{"formula": "single-silanol-terminated (101) surface of α-cristobalite SiO₂ with a hydroxyl density of 4.9 nm⁻²", "case": "etch step (*O)3SiCl + HCl(g) + H2O(g) → (*O)2SiCl2 + *OH + H2O(g) (HCl breaking the Si-O back bond, with H2O as the proton's relay), simulation cell of 1.63 nm²", "xc": "HSE06-D3(BJ)//r²SCAN+rVV10 with a CCSD(T) cluster correction", "remark": "not checked against measurements; a better way to the gas may need less", "desorption energy of the gas-phase product [eV]": 0.30}
{"formula": "OH-terminated α-Al₂O₃(0001) with a bridging-OH coverage of 15.3 per nm²", "case": "reaction O-H* + Sb(NMe2)3 → O-Sb(NMe2)2* + HNMe2 (first ligand exchange), A = 1.37 nm² per surface cell", "xc": "HSE06-D3(BJ)//r²SCAN+rVV10", "remark": "not checked against measurements; includes a rearrangement after desorption", "desorption energy of the gaseous product [eV]": -0.46}